Computed values

[r2SCAN+U] Fe4CrO8 [Cm]: net spin moment = 0.00 μ_B/atom
[r2SCAN+rVV10] Cs2LaIO6 [R-3m]: net spin moment = 0.00 μ_B/atom
[DFT (PBEsol)] spinel HgCr2O4: net spin moment = 0.00 μ_B/atom
[r2SCAN meta-GGA] RhP2O7 [P2_1]: net spin moment = 0.00 μ_B/atom
[r2SCAN+U] Li3Fe2V3O8 [P-1]: net spin moment = 0.12 μ_B/atom
[r2SCAN+rVV10] HgSe [R-3c]: net spin moment = 0.00 μ_B/atom
[r2SCAN+rVV10] CsAuS [Pmma]: net spin moment = 0.00 μ_B/atom
[r2SCAN meta-GGA] LiZrRhIn [F-43m]: net spin moment = 0.18 μ_B/atom
[DFT (PBE)] Hf3B2N2 [R-3m]: net spin moment = 0.00 μ_B/atom
[r2SCAN meta-GGA] CaZnSn [P6_3mc]: net spin moment = 0.00 μ_B/atom
[HSEsol] RbMgAs [P4/nmm]: net spin moment = 0.00 μ_B/atom
[DFT (PBE)] Sc3Ni2Si3 [Cmcm]: net spin moment = 0.00 μ_B/atom
[r2SCAN meta-GGA] TaIrGe [Pnma]: net spin moment = 0.00 μ_B/atom
[r2SCAN+U] YFe(BO3)2 [R32]: net spin moment = 0.00 μ_B/atom
[r2SCAN+rVV10] NaMn4AsTe3 [P4mm]: net spin moment = 0.00 μ_B/atom
[DFT (PBE)] NaSnAs [P6_3mc]: net spin moment = 0.00 μ_B/atom